- Ru₂CeSi₂ (I4/mmm), -3% axial strain along [100] at fixed cross-section: PBEsol electronic density of states near the Fermi level (within about 0.2 eV) 1.099 states/eV per atom, max. atomic spin moment m_s 0.001 μ_B, strain energy per atom 12.20 meV atom⁻¹, σ (uniaxial, tension positive) -7.684 GPa
- Nb₃Hf₂C₂N₃ (C2/m): MS2 electronic density of states near the Fermi level (within about 0.2 eV) 0.360 states/eV per atom
- GaBNAs (P3m1): rev-vdW-DF2 electronic density of states near the Fermi level (within about 0.2 eV) 0.232 states/eV per atom, Fermi-surface average of v_F 9.743 10⁵ m/s
- CeLaRu4 (F-43m), at 4 GPa: PBEsol (remark: doubtful) electronic density of states near the Fermi level (within about 0.2 eV) 0.948 states/eV per atom
- Mo₃VP₄ (Pmm2), [001] axis strained uniaxially by +2%: PBEsol electronic density of states near the Fermi level (within about 0.2 eV) 0.568 states/eV per atom
- ordered W₀.₅Mo₀.₅N (P3̄m1): PBEsol electronic density of states near the Fermi level (within about 0.2 eV) 0.447 states/eV per atom, Fermi-surface average of v_F 7.321 10⁵ m/s
- MoSnNb₂S₈, two-dimensional (2D) nanosheet: RPBE electronic density of states near the Fermi level (within about 0.2 eV) 0.389 states/eV per atom
- ZnSrH₄ (P4/mmm): PBE+rVV10L electronic density of states near the Fermi level (within about 0.2 eV) 0.120 states/eV per atom
- hexagonal Co₂Ge: r2SCAN electronic density of states near the Fermi level (within about 0.2 eV) 0.893 states/eV per atom
- HfNb2N3 (P-3m1), at 5 GPa: PBEsol electronic density of states near the Fermi level (within about 0.2 eV) 0.397 states/eV per atom
- Nb₂TaN₃ (Amm2), [100] axis strained uniaxially by +1.5%: PBE electronic density of states near the Fermi level (within about 0.2 eV) 0.078 states/eV per atom
- Ga-I: WC electronic density of states near the Fermi level (within about 0.2 eV) 0.214 states/eV per atom
- MgSiPAs (R3m), (0001) in-plane biaxial strain of +3%: AM05 electronic density of states near the Fermi level (within about 0.2 eV) 0.325 states/eV per atom, Fermi-surface average of v_F 2.935 10⁵ m/s
- D022 Al₃Ta (I4/mmm): vdW-DF-C09 electronic density of states near the Fermi level (within about 0.2 eV) 0.155 states/eV per atom, Fermi-surface average of v_F 3.438 10⁵ m/s
- ZrMoCN (P4/mmm), fixed HfZrCN cell: AM05 electronic density of states near the Fermi level (within about 0.2 eV) 0.550 states/eV per atom, Fermi-surface average of v_F 5.357 10⁵ m/s
- Zr2Rh (I4/mcm), -2.25% biaxial strain in the (001) plane, other dimensions held: LAK electronic density of states near the Fermi level (within about 0.2 eV) 1.185 states/eV per atom